{"compound": "gaseous Ga(tBu)", "system": "name: (tert-butyl)gallium", "method": "PBE0-D3(BJ)//ωB97X-D3(BJ)", "vertical ionization energy [eV]": 7.03}
{"compound": "wurtzite-type AlN with lanthanum substituted on 16.7% of the cation sites", "system": "(0001) film, +2% biaxial strain, Al40La8N48 SQS cell, homogeneous polarization switching via the h-BN-like structure", "method": "DFT-LDA", "remark": "not checked against measurements", "switching barrier Eb [meV per formula unit]": 327.1, "energy offset of the reversed-polarization state from the starting state, without dopant migration [meV per formula unit]": 10.0, "Psp (half the switching charge along c) [μC cm⁻²]": 113.8}